Sn2Pt4SrBa (#187) by r2SCAN -> CIE 1976 lightness 77, CIELAB a* 2, CIELAB yellow-blue coordinate b* 16, chroma (C*ab) 16
CuZrP (#129) by r2SCAN -> C_abs/V of a small sphere in water (400–700 nm) 14 μm²/μm³, C_abs/V of a small sphere in water (700–1350 nm) 5.3 μm²/μm³
ScHf2Zn (I4/mmm) by r2SCAN -> plasma frequency 2.57 eV, vF,rms 2.56 ×10⁵ m/s, bulk resistivity × electron mean free path 21.4 ×10⁻¹⁶ Ω m², minimum plasma energy ħω_p 1.58 eV, maximum Drude plasma frequency 2.95 eV, ρ0λ along the best axis 17.2 ×10⁻¹⁶ Ω m²
IrTcCeSi2 (#119) by r2SCAN -> magnetic moment 0.21 μ_B/atom
AuPdBa2 (#225) by r2SCAN -> real dielectric function ε1(633 nm) 8.3, imaginary part of the relative permittivity at 633 nm 18
Ta2Ru3 (I4/mmm) by r2SCAN -> elastic shear modulus 90.8 GPa, E-modulus 243 GPa, Poisson's ratio ν 0.34, mass density 14.1 g/cc, bulk modulus of elasticity 251 GPa, A^U 0.42
Sc2H2BrCl3 (P3m1) by r2SCAN+rVV10 -> valence-band separation Ev1 − Ev2 0.34 eV
C4H8Br2O2Zn (#14) by r2SCAN+rVV10 shifted to the HSE06 gap -> 589 nm index of refraction with vibration direction nearly normal to (001) 1.65, refractive index n along [010] at λ = 589 nm 1.69, refractive index at 589 nm in a direction 6° from the a axis 1.73
Pd4La2GeP3 (#115) by r2SCAN (remark: metallic, and in good metals electrons carry most of the heat) -> Pugh's ratio B/G 2.92, longitudinal acoustic velocity 4.85 km s⁻¹, transverse speed of sound 2.35 km s⁻¹, average sound speed v_avg 2.64 km s⁻¹, θD 299 K, lower limit of lattice thermal conductivity 0.77 W/mK
VGa2FeO6 (#15) by r2SCAN+U -> cell volume per atom 11.0 A^3/atom
SnGa2Sc8 (#12) by r2SCAN -> mean Bader atomic volume of scandium 16.6 Å^3, mean Bader atomic volume of gallium 33.6 Å^3, mean Bader atomic volume of tin 41.1 Å^3
Ni5HfP2 (#71) by r2SCAN -> CIE 1976 lightness 76, CIELAB a* 0.00, CIELAB yellow-blue coordinate b* 11, chroma (C*ab) 11